Calculated properties

According to GW (G0W0@LDA), RbNaCa2AsSb [P4mm] has a calculated smallest valence-to-conduction band gap at the same k-point of 1.504 eV. According to PBEsol+D3(BJ), carbon dioxide [#136] (at 2 gigapascals) has a calculated smallest valence-to-conduction band gap at the same k-point of 6.974 eV.